Computed values

DFT-HSE06 run on H_i near the Al2SiO5/GaN(0001) interface, 5.0 Å into the amorphous Al2SiO5 from interface 1, the Ga face, (0001), of GaN against Al2SiO5, bonded to 1 O at charge +1, bonded to 1 Si at charge -1 (remark: one site in one model; one charge is only metastable; the H stays a proton, with its electrons on the stack's own atoms; this method missed its lab check; includes rebonding) finished: vertical level above valence band of GaN (charge 0 to +1) = 1.51 eV, relaxation energy after the vertical transition (charge 0 to +1) = 3.86 eV, mass-weighted displacement ΔQ between the charge states (+1/0) = 14.2 amu^½ Å
DFT-HSE06 run on a Ga vacancy near the interface of pseudomorphic Al0.5Ga0.5N on GaN(0001), 4.2 Å into the GaN from interface 2, the N face, (000-1), of GaN against Al0.5Ga0.5N, at a site bonded to 4 N (remark: one site in one model; this method missed its lab check) finished: vertical level above valence band of GaN (charge -2 to -3) = 2.94 eV, relaxation energy after the vertical transition (charge -2 to -3) = 0.70 eV, vertical level above valence band of GaN (charge -3 to -2) = 1.70 eV, relaxation energy after the vertical transition (charge -3 to -2) = 0.54 eV, mass-weighted displacement ΔQ between the charge states (-2/-3) = 1.8 amu^½ Å